DFT results

M-type LuTaO4 (C2/c) by HSE06 hybrid DFT => average distance d_avg from Ta to the 4 nearest atoms 1.903 Å